Simulation summary

reaction CoCl* → Co* + Cl* on Si-terminated CoSi2(111) precovered with 16.1 Si per nm², periodic surface cell of 1.12 square nanometres by harmonic transition-state theory on r²SCAN+rVV10//rev-vdW-DF2 (remark: the same calculation in rev-vdW-DF2 missed its lab check on clean surfaces' barriers) => log10 k_fwd (s⁻¹) at 200 °C 8.8, log10 k_fwd (s⁻¹) at 300 °C 9.5, log10 k_fwd (s⁻¹) at 400 °C 9.9, log10 kb (s⁻¹ per site, unit coverages) at 300 °C 9.6
C14 ReBe2, cell and coordinates from the r²SCAN meta-GGA by r²SCAN + Boltzmann transport with a constant relaxation time (remark: this method missed its lab check on Hall coefficients for a constant mean free path) => low-field Hall coefficient R0 for H ∥ a at T = 295 K 0.130 ×10⁻¹⁰ m³/C, weak-field ordinary Hall constant at 295 K for a c-axis field (positive if hole-like) -2.27 ×10⁻¹⁰ m³/C, orientationally averaged weak-field ordinary Hall coefficient at 295 K -0.671 ×10⁻¹⁰ m³/C
monoclinic hafnia, substitutional C impurity at the O site, charge -1, spin 1/2, on the O site with 4 Hf at a mean 2.20 Å, about C1 symmetry, nucleus: O with 3 Hf at 2.04 to 2.15 Å, 2.91 Å from the atom with the most spin by r²SCAN on HSE06 geometries (remark: this charge is never the stable one) => ¹⁷O quadrupolar coupling constant CQ -0.61 MHz, ∫(ρ↑ − ρ↓) dV over the atom's Voronoi cell 0.028 electrons
rutile TiO2 with 2 Ti replaced by In and 2 interstitial lithium in a supercell of 8 formula units, most stable configuration found, fully relaxed cell, C2 symmetry by DFT-PBEsol (remark: not checked against measurements) => lowest non-acoustic phonon frequency at the gamma point (26-atom cell, LO-TO splitting omitted) 59 cm^-1, ω_max(Γ) (optical modes, 26-atom cell, no LO-TO splitting) 820 cm^-1
InAs (F-43m) at 6.25% Cd occupancy of the In site (1.1×10²¹ Cd atoms per cm³), non-SOC calculation, ordered array of charge-neutral dopants, undoped r2SCAN+rVV10 cell parameters by TASK on r²SCAN geometries (remark: the same calculation in HSE06 missed its lab check) => calculated doped-minus-undoped band gap difference using the host-like band edges 0.018 eV
free-standing HfO2 slab (parent phase: monoclinic P21/c, orientation: (001), cation layers: 6), 2×1 cell, bare, doped with 1 Si for Hf per 53 Å² cell, dopants in the second cation layer by one-shot HSE06 on r²SCAN+rVV10 orbitals and geometries (remark: not checked against measurements; the k-mesh can miss a band edge) => E_vac − E_VBM at the surface closest to the dopants 7.95 eV, ionisation potential of the surface furthest from the dopants 8.18 eV, electron affinity (EA) at the face closest to the dopants 2.54 eV, EEA at the face opposite the dopant side 2.77 eV, calculated band gap (counting any surface states) 5.41 eV
Si substitutional at the W site of freestanding single-layer 2H-WS2 by dielectric-dependent range-separated hybrid r²SCAN => thermodynamically stable charge state with the Fermi level at mid-gap 0.00 e, highest thermodynamically stable charge state 1 e, minimum stable defect charge q_min -2 e
otherwise H-terminated Si(001)-(2×1), reaction Si2Cl6(g) → Si2Cl5* + Cl* (dissociative adsorption) at the two atoms of one dimer (bare Si and bare Si), computational cell spanning 2.36 nm^2 by rev-vdW-DF2//r²SCAN+rVV10 (remark: r2SCAN+rVV10 missed its lab check on barriers) => energy barrier relative to the adsorbed reactants 0.12 eV, transition-state energy relative to the separated reactants -0.41 eV, ΔE‡_rev 2.23 eV, overall kinetic barrier (largest E_later − E_earlier over all pairs of states) 0.12 eV
W(110), with half a layer of O in threefold hollows (2×1), reaction Hf(NEtMe)4 → C12H31HfN4* + H* (by C-H scission, on the surface's metal atoms; Hf(NEtMe)4 = tetrakis(ethylmethylamido)hafnium), 1.13 nm² cell by rev-vdW-DF2//r²SCAN+rVV10 (remark: not checked against measurements) => reaction energy from the separated reactants to the adsorbed products, with the surface annealed -2.44 eV
amorphous phase of In-Ga-Zn-O with 5:1:6 cation stoichiometry, 90 O atoms, melt-quench model no. 2, without defects by DFT-r2SCAN (remark: not checked against measurements; a learned potential made the glass) => initial-state O 1s BE shift vs. the overall O mean, averaged over the 3 atoms with 1 Ga and 2 Zn nearest neighbors -0.31 eV, average initial-state O 1s XPS chemical shift from the overall mean binding energy for the 5 atoms coordinated to 2 In, 1 Ga and 1 Zn 0.25 eV, initial-state O 1s BE shift vs. the overall O mean, averaged over the 5 atoms with 2 In and 1 Zn nearest neighbors -0.39 eV, initial-state O 1s BE shift vs. the overall O mean, averaged over the 20 atoms with 2 In and 2 Zn nearest neighbors 0.03 eV, mean O 1s core-level binding-energy shift in the initial-state approximation for the 5 sites bonded to 3 In, with respect to the mean of all O sites -0.33 eV, initial-state O 1s BE shift vs. the overall O mean, averaged over the 11 atoms with 3 In and 1 Zn nearest neighbors 0.16 eV
free-standing ZrO2 slab (parent phase: tetragonal P42/nmc, orientation: (112), cation layers: 8), uncapped and unpassivated, modeled in a 1×2 cell, hkl referred to a 3.6 × 3.6 × 5.2 Å unit cell by PBEsol on r²SCAN+rVV10 geometries (remark: not checked against measurements) => energy of the parent bulk crystal relative to the bulk monoclinic (P21/c) phase 78.7 meV per cation
isolated slab with 12 metal-atom layers built from bulk ferroelectric Pca21 Hf0.5Zr0.5O2 in the (101) orientation, c-axis polarization, alternating hafnium and zirconium planes, uptake of 1 OH⁻ per 37 Å² on the positive face and as many H⁺ on the negative face by r²SCAN+rVV10 (remark: not checked against measurements) => cation interlayer distance d_1,2, counted from the positive polar face 1.649 Å, cation interlayer distance d_2,3, counted from the positive polar face 1.838 Å, cation interlayer distance d_3,4, counted from the positive polar face 1.830 Å, cation interlayer distance d_4,5, counted from the positive polar face 1.809 Å, cation interlayer distance d_5,6, counted from the positive polar face 1.811 Å, cation interlayer distance d_6,7, counted from the positive polar face 1.820 Å
reactant complex of the gas-phase abstraction Ni(tmeda)Cl2 + H → Ni(CH3N(CH3)CH2CHN(CH3)CH3)Cl2 + H2, doublet; tmeda: tetramethylethylenediamine by PBE0-D3(BJ)//ωB97X-D3(BJ) (remark: not checked against measurements) => relative enthalpy at 298 K (vs. separated reactants) -98.0 kJ mol⁻¹
polar Pca2₁ ZrO2 with cation-site fractions of 6.25% Ga and 6.25% Nb, zero pressure, single Zr28Ga2Nb2O64 SQS realization, uniform (no nucleation or domain walls) switching through the tetragonal phase by DFT-PBEsol (remark: the same calculation in r2SCAN+rVV10 missed its lab check; real films switch at far lower fields) => intrinsic coercive field from the maximum slope of the switching path, forward 5.3 MV/cm, backward intrinsic coercive field (maximum-slope estimate from the switching path) 6.2 MV/cm
ZnO (P63mc) with Br on 2.78% of the O sites (1.2×10²¹ cm⁻³), periodic array of neutral dopants, at the undoped r2SCAN lattice, no spin-orbit coupling by DFT-r2SCAN (remark: the same calculation in HSE06 missed its lab check) => calculated doped-minus-undoped band gap difference using the host-like band edges 0.010 eV
post-reaction complex of the ligand exchange SiCl4 + Al(CH3)3 → SiCl3CH3 + Al(CH3)2Cl in the gas phase, singlet state by r²SCAN-D4//ωB97X-D3(BJ) (remark: not checked against measurements) => relative enthalpy at 298 K (vs. separated reactants) -133.7 kJ mol⁻¹
SiH2F2 adsorbed on Si-terminated NiSi2(111) by detailed balance with unit sticking on r²SCAN+rVV10//rev-vdW-DF2 (remark: the same calculation in rev-vdW-DF2 missed its lab check on binding energies) => log10 of the desorption rate constant in s⁻¹ at 200 °C 13.0, log10 of the desorption rate constant in s⁻¹ at 300 °C 13.3, log10 of the desorption rate constant in s⁻¹ at 400 °C 13.4
Ir(c-CCHCHCHCH)* → Ir* + c-CCHCHCHCH* on Ir(111) by RPBE//rev-vdW-DF2 (remark: this method puts whole depositions too far uphill) => energy change of the surface reaction, each species adsorbed on its own 0.55 eV
amorphous phase of In-Ga-Zn-O with 3:1:2 cation stoichiometry, In atom (neighbours O at 2.08, 2.11, 2.13, 2.20 and 2.34 Å; H at 2.01 Å; nearest metal Zn at 3.12 Å; 2.01 Å from the defect) at an O vacancy holding two H (charge +1; as two H on metals; the missing O was bonded to 2 In, 1 Ga and 1 Zn; nearest metals In at 2.1 Å, In at 2.1 Å, Ga at 2.3 Å, Zn at 2.8 Å and Ga at 3.3 Å) by LAK on r²SCAN geometries (remark: a learned potential made the glass; this form is never the stable one in HSE06) => s-projected atomic spin population (PAW sphere) -0.002 electrons, spin-up minus spin-down p occupancy of the atom's PAW sphere -0.003 electrons, local d spin magnetization in the PAW sphere -0.001 electrons
gaseous ScCl3(AsH3)⁻, doublet, anion of: (arsine)trichloroscandium by ωB97X-D3(BJ) => zero-point energy 0.742 eV, lowest normal-mode frequency (harmonic) 33 cm^-1, maximum harmonic wavenumber ν̃_max 2275 cm^-1
N at the [1-210](10-13) STGB in hcp Ru (tilt axis [1-210], boundary plane (10-13)), preferred segregation site, areal solute density 1/0.67 nm⁻² by DFT-r2SCAN => shortest N–Ru interatomic distance involving the solute 1.92 Å, Bader charge of the nitrogen solute -1.05 e, N solute Voronoi volume 9.0 Å^3
reaction Ni(dmap)* → Ni(CH3N(CH3)CH2C(CH3)O)* + H* on Ni/Si-terminated NiSi(010) (axes b < a < c), dmap: 1-dimethylamino-2-propoxide by r²SCAN+rVV10//rev-vdW-DF2 (remark: the same calculation in rev-vdW-DF2 missed its lab check; the barrier may be too low, as DFT didn't follow the whole path) => barrier height from the adsorbed reactant to the transition state 1.60 eV
amorphous In-Zn oxide (In:Zn = 1:2), O atom (bonded to 2 In and 2 Zn at 1.95 to 2.60 Å), defect-free, quenched sample 1 by LAK on r²SCAN geometries (remark: such values missed their lab check; a learned potential made the glass) => ¹⁷O quadrupole coupling constant (C_Q) -1.56 MHz
(2×1)-reconstructed Si0.5Ge0.5(100) with each dimer atom capped by a single H, surface Si atom (bonded to 3 Ge, and to Hf of the adsorbate; level with the adsorbate-free surface's top heavy atom) beside the adsorbed product of the step Si-H* + HfCl4 → Si-HfCl3* + HCl, adsorbate coverage of 0.82 per nm² by r²SCAN ΔSCF on r²SCAN+rVV10 geometries (remark: its lab check passed, but had no case like this; one random arrangement of the alloy; the product may have lower forms) => Si 2p3/2 BE (vs. E_vac of the adsorbate-free surface, one-point calibration to experiment) 103.66 eV, binding energy offset of the silicon 2p3/2 photoemission peak from the substrate's own peak -0.30 eV, initial-state contribution to the substrate-referenced silicon 2p3/2 binding-energy shift -0.33 eV, final-state (screening) contribution to the Si 2p3/2 binding energy shift from the substrate line 0.03 eV
silicon carbide (SiC) (F-43m), coherent (111) twin boundary, rotation twin, n = 10×10²⁰ cm⁻³ by DFT-r2SCAN => expansion normal to the fault plane 0.009 Å
HCOOH on unpassivated, bare Rh(111), coverage 1.01 per nm², reacted: split into CHO2 (on Rh) and H (on Rh), 1 C-H bond opened by rev-vdW-DF2 (remark: the same calculation in r2SCAN+rVV10 missed its lab check; other products may be lower) => energy of reactive adsorption from the gas phase, negative for exothermic adsorption -1.21 eV
β-gallium(III) oxide, substitutional As impurity at the O site, charge 0, spin 1/2, on the O site with 3 Ga at a mean 1.91 Å, about Cs symmetry, nucleus: As with 3 Ga at 2.26 to 2.34 Å, part of the defect and with the most spin by DFT-HSE06 (remark: this charge is never the stable one) => eQV_zz/h at the ⁷⁵As nucleus 259 MHz, η 0.08, ∫(ρ↑ − ρ↓) dV over the atom's Voronoi cell 0.604 electrons, s-projected spin magnetization within the atom's PAW sphere 0.018 electrons, site-projected net spin of p character (PAW sphere) 0.339 electrons
tetragonal (P42/nmc) HfO2 with Sc on 3.12% of the cation sites and F on 1.56% of the anion sites, stress-free, one quasi-random Hf31ScO63F cell by DFT (LDA) (remark: not checked against measurements) => smallest pseudocubic lattice constant 5.005 Å, bpc (apc ≤ bpc ≤ cpc) 5.005 Å, pseudocubic long-axis length 5.102 Å
the gas-phase dissociative electron attachment e⁻ + GaH(PH3) → GaH⁻ + PH3 by PBE0-D3(BJ)//ωB97X-D3(BJ) (remark: not checked against measurements) => thermochemical threshold at 0 K 0.10 eV
otherwise H-terminated Ge(110), gain peak (mostly the Si-H stretch of SiH2 bonded to Ge and Si) in the infrared difference spectrum (after less before, reacting groups only, field normal to the surface, 20 cm-1 line width) of the step Si2H6(g) → Si2H5* + H* (at two bonded surface atoms (bare Ge and bare Ge)), slab model with a cell area of 1.4 nm² by r²SCAN+rVV10 (remark: the product may have lower forms) => harmonic frequency 2163 cm^-1
Pca2₁ HfO2 with 18.8% Dy on cation sites, compensated by vacancies on 4.69% of O sites, no applied stress, one SQS realization with cell contents Hf26Dy6O61 by DFT-HSE06 (remark: the polar phase is strongly distorted) => direction-averaged clamped-strain static permittivity 24.1, ε11^S (static, a = long axis) 20.4, static dielectric constant along b at fixed strain 23.4, static k value along the polar c axis at fixed strain 28.5
wurtzite gallium(III) nitride, O at an interstitial site, total magnetization (μB): 1 for q = -1, 0 for q = -2, metastable minimum for q = -2 by HSE06 + one-dimensional multiphonon theory (remark: one charge is never the lowest (negative U); depends on where the coupling is taken; such values missed their lab check badly, and real capture can be far faster) => electron capture cross section by direct multiphonon emission at 300 K for the defect in charge state -1 1.1e-19 cm², electron capture cross section by direct multiphonon emission at 150 K for the defect in charge state -1 1e-20 cm², electron capture cross section by direct multiphonon emission at 450 K for the defect in charge state -1 3.3e-19 cm², electron capture coefficient Cn at 300 K by direct multiphonon capture, initial charge state -1 2.8e-12 cm³/s, apparent activation energy for thermally activated electron capture, from σn(T) near 300 K, capture at charge -1 0.08 eV